crystal	system	functional	remark	result
one Ti atom filling a single Co vacancy 3.0 Å beneath the Co/Si-terminated (100) facet of CoSi	-	rev-vdW-DF2	this method missed its lab check on pure metals; the clean slab may be magnetic	ΔE for host + Ti(s) → host with Ti replacing one Co + Co(s, ferromagnetic) 0.85 eV
Ti in place of one Si atom 2.5 Å below the Si-terminated tetragonal WSi2(112) surface	-	rev-vdW-DF2	this method missed its lab check on pure metals	Ti_Si defect formation energy with chemical potentials from solid Ti and solid Si 0.14 eV; segregation energy E_seg with respect to the same type of site at a depth of 4.4 Å (negative if this site is favoured) -0.41 eV
Cl in place of one Al atom 4.1 Å below the Al/Co-terminated CoAl(110) surface	-	r2SCAN+rVV10 on rescaled rev-vdW-DF2 geometries	the same calculation in rev-vdW-DF2 missed its lab check on pure metals; the slab may have a lower magnetic state	Cl_Al defect formation energy with chemical potentials fixed by gas-phase HCl minus ½ H2 for Cl and the elemental solid for Al 6.15 eV
Pd_Ti defect 4.7 Å beneath the Si-terminated (111) surface of C54-TiSi2	shortest axis a, longest axis c	BEEF-vdW on rescaled rev-vdW-DF2 geometries	the same calculation in rev-vdW-DF2 missed its lab check on pure metals; the clean surface is partly reconstructed	Pd_Ti defect formation energy with chemical potentials from solid Pd and solid Ti 1.70 eV
one Rh atom filling a single Al vacancy 4.4 Å beneath the Al/Ir-terminated (110) facet of IrAl	-	RPBE on rescaled rev-vdW-DF2 geometries	the same calculation in rev-vdW-DF2 missed its lab check on pure metals	Rh_Al defect formation energy with chemical potentials from solid Rh and solid Al 3.29 eV
Pt substituting for one Ir atom in the first layer of the Ir(111) surface	-	rev-vdW-DF2	this method missed its lab check on pure metals	Pt_Ir defect formation energy with chemical potentials from solid Pt and solid Ir -0.34 eV; segregation energy E_seg with respect to the same type of site at a depth of 4.4 Å (negative if this site is favoured) -0.55 eV
Ta substituting for one Rh atom in the first layer of the Rh(100) surface	-	RPBE on rescaled rev-vdW-DF2 geometries	the same calculation in rev-vdW-DF2 missed its lab check on pure metals	Ta_Rh defect formation energy with chemical potentials from solid Ta and solid Rh -1.31 eV; segregation energy E_seg with respect to the same type of site at a depth of 3.7 Å (negative if this site is favoured) 0.55 eV
W in place of one Si atom 4.6 Å below the Si-terminated NiSi2(111) surface	W relaxes off the site	rev-vdW-DF2	this method missed its lab check on pure metals	W_Si defect formation energy with chemical potentials from solid W and solid Si 1.50 eV
single Pd-for-Si substitution in the terminating Ni/Si plane of NiSi(111)	b < a < c setting	RPBE on rescaled rev-vdW-DF2 geometries	the same calculation in rev-vdW-DF2 missed its lab check on pure metals	Pd_Si defect formation energy with chemical potentials from solid Pd and solid Si 0.35 eV; segregation energy E_seg with respect to the same type of site at a depth of 4.9 Å (negative if this site is favoured) -0.86 eV
Sc substituting for one Si atom at a depth of 4.5 Å in Si-terminated CoSi2(111)	-	BEEF-vdW on rescaled rev-vdW-DF2 geometries	the same calculation in rev-vdW-DF2 missed its lab check on pure metals; the thin clean slab is slightly more stable with its upper planes slid	Sc_Si defect formation energy with chemical potentials from solid Sc and solid Si 0.36 eV; segregation energy E_seg with respect to the same type of site at a depth of 6.1 Å (negative if this site is favoured) 0.01 eV
Ta in place of one Pd atom 3.9 Å below the Pd(100) surface	-	BEEF-vdW on rescaled rev-vdW-DF2 geometries	the same calculation in rev-vdW-DF2 missed its lab check on pure metals	Ta_Pd defect formation energy with chemical potentials from solid Ta and solid Pd -2.94 eV
Ti_Ta in TaSi2(10-12) (Si-terminated, site depth 0.8 Å)	-	r2SCAN+rVV10 on rescaled rev-vdW-DF2 geometries	the same calculation in rev-vdW-DF2 missed its lab check on pure metals	Ti_Ta defect formation energy with chemical potentials from solid Ti and solid Ta -0.31 eV; segregation energy E_seg with respect to the same type of site at a depth of 4.2 Å (negative if this site is favoured) -0.13 eV
one Ag atom filling a single Mo vacancy 3.1 Å beneath the Si-terminated (112) facet of tetragonal-phase MoSi2	-	rev-vdW-DF2	this method missed its lab check on pure metals	Ag_Mo defect formation energy with chemical potentials from solid Ag and solid Mo 3.06 eV; segregation energy E_seg with respect to the same type of site at a depth of 5.0 Å (negative if this site is favoured) -0.53 eV
Cu in place of one Al atom in the top plane of the Al-terminated Al3Ta(110) surface	-	RPBE on rescaled rev-vdW-DF2 geometries	the same calculation in rev-vdW-DF2 missed its lab check on pure metals	Cu_Al defect formation energy with chemical potentials from solid Cu and solid Al 0.40 eV; segregation energy E_seg with respect to the same type of site at a depth of 5.3 Å (negative if this site is favoured) -0.07 eV
Zn substituting for one Si atom at a depth of 3.1 Å in Si-terminated PtSi(011)	b < a < c setting	r2SCAN+rVV10 on rescaled rev-vdW-DF2 geometries	the same calculation in rev-vdW-DF2 missed its lab check on pure metals	Zn_Si defect formation energy with chemical potentials from solid Zn and solid Si -0.13 eV; segregation energy E_seg with respect to the same type of site at a depth of 5.1 Å (negative if this site is favoured) 0.08 eV
F in place of one Mo atom 1.5 Å below the Si-terminated Mo3Si(110) surface	F relaxes off the site	rev-vdW-DF2	this method missed its lab check on pure metals; metastable, as the impurity lies lower away from the site	F_Mo defect formation energy with chemical potentials fixed by gas-phase HF minus ½ H2 for F and the elemental solid for Mo 2.02 eV; segregation energy E_seg with respect to the same type of site at a depth of 4.1 Å (negative if this site is favoured) -1.21 eV